Computed values

With HSE06, we obtain for the (110) surface of V$_5$Al$_4$ intermetallic (I4/mmm, tetragonal) (6.1 Å film) a density of states within about 0.2 eV of the Fermi level of 0.546 states/eV per atom.